Computed values

r2SCAN+rVV10 gives Fm-3m Na2Se(111) on F-43m ZnSe(111)B, fit 4 a work of separation of 0.822 J/m², a shortest distance across of 2.30 Å and an interface dipole of -1.59 eV. r2SCAN+rVV10 predicts that a rhombohedral BaTiF6 (01-12)/tetragonal AgTaF6 (110) junction has a work of separation of 0.717 J/m², a shortest distance across of 2.31 Å and an interface dipole of -0.366 eV. r2SCAN+rVV10 gives a monoclinic TaSb2 (001)/orthorhombic Ag2BaSnS4 (010) junction (remark: this method failed a lab check: work of separation) a work of separation of 1.76 J/m². r2SCAN+rVV10 gives a fcc Pt (111)/rutile CoF2 (101) junction a shortest distance across of 2.28 Å and an interface dipole of 0.110 eV. r2SCAN+rVV10 with HSE06 band edges predicts that cubic ZnSe (110) on a tetragonal AgGaS2 (101) substrate has a valence offset (film less substrate) of 0.230 eV and a conduction offset (film less substrate) of 0.300 eV. r2SCAN+rVV10 gives a hexagonal WSe2 (0001)/rhombohedral B6P (0001) junction a work of separation of 0.592 J/m², a shortest distance across of 2.28 Å and an interface dipole of -0.260 eV. r2SCAN+rVV10 gives a cubic V3Sb (100)/cubic HfN (100) junction a work of separation of 3.00 J/m², a shortest distance across of 2.03 Å and a contact potential of 1.33 eV. r2SCAN+rVV10 predicts that a trigonal BaMg2Bi2 (0001)/hexagonal MoS2 (0001) junction has a work of separation of 0.456 J/m², a shortest distance across of 2.74 Å and an interface dipole of -0.489 eV. r2SCAN+rVV10 predicts that a C49 ZrSi2 (001)/rhombohedral LiNbO3 (11-20) junction (remark: this method failed a lab check: work of separation) has a work of separation of 1.47 J/m². r2SCAN+rVV10 with HSE06 band edges gives a film of Pt (111) on rock salt-structured KCl (110) an electron barrier of 3.42 eV. r2SCAN+rVV10 predicts that a tetragonal Sn (100)/tetragonal Nb5Te4 (110) junction has a work of separation of 0.744 J/m², a shortest distance across of 2.96 Å and a contact potential of -0.0700 eV. r2SCAN+rVV10 with HSE06 band edges predicts that A15 Cr3Si (110)/orthorhombic MoO3 (100) (remark: this method failed a lab check: a barrier's change between two metals on one substrate) has an electron barrier of 0.180 eV and a hole barrier of 3.02 eV. r2SCAN predicts that AuSr on top of amorphous HfO2 (remark: a learned potential made the glass; this method failed a lab check: effective work function on HfO₂) has an effective work function of 3.35 eV. r2SCAN+rVV10 predicts that a bcc Ta (110)/α-Li3N (10-10) junction has a shortest distance across of 1.98 Å and an interface dipole of 3.68 eV. r2SCAN+rVV10 with HSE06 band edges predicts that P63mc AlN(11-20) on R-3m Sb2Te3(0001) has a valence offset (film less substrate) of -1.58 eV and a conduction offset (film less substrate) of 3.85 eV. r2SCAN+rVV10 with HSE06 band edges gives fcc Pd (110)/orthorhombic InGaN2 (100) [wurtzite (11-20)] (remark: this method failed a lab check: a barrier's change between two metals on one substrate) an electron barrier of 0.459 eV and a hole barrier of 1.14 eV. r2SCAN+rVV10 predicts that a tetragonal Nb5Se4 (110)/bcc W (110) junction has a work of separation of 2.56 J/m², a shortest distance across of 2.50 Å and a contact potential of -1.35 eV. r2SCAN+rVV10 with HSE06 band edges gives rock-salt KH (100) on a tetragonal PbTiO3 (100) substrate a valence offset (film less substrate) of -0.411 eV and a conduction offset (film less substrate) of 1.24 eV. r2SCAN predicts that Ca2Hg [Pnma, #62] has a volume of 31.2 Å³/atom. r2SCAN+rVV10 with HSE06 band edges gives cubic CoSi (100)/tetragonal MnO2 (100) (remark: this method failed a lab check: a barrier's change between two metals on one substrate) an electron barrier of 0.256 eV and a hole barrier of 1.52 eV. r2SCAN with HSE06 band edges predicts that NiSi on an AlP (001) substrate (remark: this method failed a lab check: a barrier's change between two contacts on one III–V crystal; this method failed a lab check: a barrier's change between two nitrides or other such compounds on Si or Ge) has an electron barrier of 0.662 eV and a hole barrier of 1.60 eV. r2SCAN+rVV10 with HSE06 band edges predicts that P-421c Pd4Se(001) on I-42d MgGeAs2(001) (remark: this method failed a lab check: a barrier's change between two metals on one substrate) has an electron barrier of 0.883 eV and a hole barrier of 0.630 eV. r2SCAN+rVV10 gives an orthorhombic NiSi (001)/rhombohedral SbI3 (01-12) junction (remark: this method failed a lab check: work of separation) a work of separation of 0.862 J/m². r2SCAN+rVV10 predicts that an orthorhombic GeSe (001)/spinel MgSc2S4 (110) junction has a work of separation of 0.522 J/m², a shortest distance across of 2.27 Å and an interface dipole of -0.144 eV. r2SCAN+rVV10 gives Fm-3m Cu(110) on P3121 Te(10-10) (remark: this method failed a lab check: work of separation) a work of separation of 1.82 J/m². r2SCAN+rVV10 gives an orthorhombic YF3 (010)/cubic GaSb (110) junction a work of separation of 0.278 J/m², a shortest distance across of 2.93 Å and an interface dipole of 0.114 eV. HSE06 predicts that RaCu2O2 [I4_1/amd, #141] has a calculated band gap of 2.60 eV. r2SCAN gives V3Ge on Si(111) an interface energy of 0.579 J/m². r2SCAN+rVV10 gives an orthorhombic PtSi (101)/cubic LaAlO3 (110) junction (remark: this method failed a lab check: work of separation) a work of separation of 1.32 J/m². r2SCAN+rVV10 predicts that Cr(110) on Ti-ended Ti2SnC(0001) (211 MAX structure) has a work of separation of 4.67 J/m², a work of adhesion (at most twice the metal's surface energy) of 4.67 J/m², a contact angle of 60.7 degrees and a spacing of 2.40 Å. r2SCAN+rVV10 with HSE06 band edges gives HfSe2 on MoSSe (remark: this method failed a lab check: barrier for holes) a hole barrier from the lower sheet into the upper of 0.267 eV. HSE06+SOC gives the Ge1−xSnx (x = 0.125)/Si1−xGex (x = 0.6875) heterojunction on a (001) Ge substrate a hole barrier from the first layer into the second of 0.441 eV and a calculated second layer's gap of 0.753 eV.